Calculated properties

(0001) surface of ruthenium carrying 8.9 F per nm² on the terrace, etch step *RuF3 + *F → RuF4(g) (the Ru is an adatom, and takes F from the terrace), in-plane supercell area: 1.01 nm2 | rev-vdW-DF2//r2SCAN+rVV10 (remark: not checked against measurements; the path was followed in a higher electronic state) | reaction energy excluding product desorption: -0.30 eV
CH3C(CH)O* + O* → CH3C(C)O* + OH* step on the (111) surface of Rh | RPBE//rev-vdW-DF2 (remark: not checked against measurements) | ΔEr (each adsorbed species calculated separately): 0.46 eV
reaction Al(N(CH3)2)(CH3)2* → Al(CH3)2* + N(CH3)2* on Mo(321) | RPBE//rev-vdW-DF2 (remark: this method puts whole depositions too far uphill) | ΔEr (each adsorbed species calculated separately): -0.85 eV
methylated amorphous SiO2 (a model of SiOCH), with 2.8 Si-CH3 and 1.4 OH per nm², reaction O-H* + SiH4 → O-SiH3* + H2, 1.45 nm² cell | ωB97M-V//r2SCAN+rVV10 (remark: not checked against measurements; one patch of a glass that a learned potential made; the slab may have a lower form) | ΔE, separated reactants → adsorbed products: -1.02 eV | overall energy change of reaction from isolated reactants to isolated products: -0.97 eV | energy required to desorb the gaseous product: 0.05 eV